We ran HSE06 on HfTi3Ge2 (Fmm2) and found that its energy of formation is -0.63 eV per atom.
When FrRb2TaO4 (#121) is calculated with PBEsol, the energy of formation is -2.22 eV per atom.
We ran PBEsol on LuAl (#221) and found that its density of states within about 0.2 eV of the Fermi level is 0.402 states/eV per atom, its mean Fermi velocity is 6.366 10⁵ m/s, its shear modulus (Hill average) is 39.67 GPa, its Young's modulus (Hill average) is 100.7 GPa, its elastic constant C11 is 89.96 GPa and its elastic constant C12 is 64.11 GPa.
We ran PBEsol on α′-gallium sesquisulfide (#9) and found that its static permittivity is 10.4. Measurements on Ga2S3 (γ, F-43m) find a static permittivity of 7.5 (298 K, infrared reflectivity).